Simulation summary

CaFSe [C2/m] | AM05 | min. optical phonon freq. at Γ (imag. as negative) 33.99 cm-1
InNi2U [Fm-3m], +1.2% biaxial strain parallel to (001) | r2SCAN | min. optical phonon freq. at Γ (imag. as negative) -60.57 cm-1
CSe2 [P4_2/mnm], under 2 GPa | vdW-DF3-opt1 | min. optical phonon freq. at Γ (imag. as negative) 49.56 cm-1
Ag5FCl4 [I4/mmm] | GFN1-xTB (tight binding) | min. optical phonon freq. at Γ (imag. as negative) -51.11 cm-1
Cu5Ir [R32] | PBEsol | min. optical phonon freq. at Γ (imag. as negative) 101.8 cm-1
CaH4Ti [R-3m] | HSE06 | min. optical phonon freq. at Γ (imag. as negative) 173.7 cm-1
C9H9ClO3 [P21], at 1 GPa | rVV10 | min. optical phonon freq. at Γ (imag. as negative) 35.07 cm-1
NiAg6Al [P4/mmm] | EAM (force field) | min. optical phonon freq. at Γ (imag. as negative) 81.43 cm-1
NiRh4 [R-3m] | PBEsol | min. optical phonon freq. at Γ (imag. as negative) 82.61 cm-1
Sb2AlNAs2 [P-3m1] | PBEsol | min. optical phonon freq. at Γ (imag. as negative) -179.1 cm-1
CaF6Re [R-3m] | PBEsol | min. optical phonon freq. at Γ (imag. as negative) -65.70 cm-1
Ca2I6Mn [P-31m] | r²SCAN+rVV10 | min. optical phonon freq. at Γ (imag. as negative) 28.25 cm-1
As3Ga6InP4 [R3m] | PET-OMat-S (machine-learned potential) | min. optical phonon freq. at Γ (imag. as negative) 34.44 cm-1
AsBa4Br2Sb [I-4m2] | PET-OMat-S (machine-learned potential) | min. optical phonon freq. at Γ (imag. as negative) 37.51 cm-1
ErPt4Si3Sr2 [P-4m2] | PET-OMat-S (machine-learned potential) | min. optical phonon freq. at Γ (imag. as negative) 41.58 cm-1
CsLiHgTe2 [I-4m2] | AM05 | min. optical phonon freq. at Γ (imag. as negative) 41.45 cm-1
Ca6Ga2O [Fm-3m] | HISS | min. optical phonon freq. at Γ (imag. as negative) -55.94 cm-1
BeHgS2 [R3m] | PBEsol | min. optical phonon freq. at Γ (imag. as negative) 57.00 cm-1
Sc2ZrCo3 [P4/mmm] | PBEsol | min. optical phonon freq. at Γ (imag. as negative) 91.08 cm-1
Bi3Ga4N [Pm-3m] | PET-OMat-S (machine-learned potential) | min. optical phonon freq. at Γ (imag. as negative) -242.4 cm-1
Cu2SiZr [P6_3/mmc] | MACE-MPA-0 (machine-learned potential) | min. optical phonon freq. at Γ (imag. as negative) 98.29 cm-1
Ba2InO4 [I4/mmm] | PBEsol | min. optical phonon freq. at Γ (imag. as negative) 75.60 cm-1
Co4MgZn3 [P4/mmm] | HSE06 | min. optical phonon freq. at Γ (imag. as negative) 99.12 cm-1
AsBaSn [P2_1/m] | PET-MAD-S 1.6 (machine-learned potential) | min. optical phonon freq. at Γ (imag. as negative) 31.79 cm-1